DFT results

When the gas-phase reaction AlBr3(NHMe2) → AlBr3 + HNMe2 is calculated with a collision-limit estimate on ωB97M-V//PBE0-D3(BJ) (remark: not checked against measurements), the common logarithm of an upper bound on the high-pressure-limit rate constant in s⁻¹ at 200 °C is -0.8, the common logarithm of an upper bound on the high-pressure-limit rate constant in s⁻¹ at 300 °C is 2.6 and the common logarithm of an upper bound on the high-pressure-limit rate constant in s⁻¹ at 400 °C is 5.0. We ran DD-RSH-CAM on interstitial Pd in wurtzite AlN (P63mc) (remark: a lower state may be missing; less sure for a partly filled d or f shell; a charge may not be stable; this method missed its lab check) and found that its ε(4+/3+) − Ev is 0.19 eV, its Ec − ε(4+/3+) is 6.20 eV, its ε(0/2-) − Ev is 6.16 eV and its Ec − ε(0/2-) is 0.24 eV.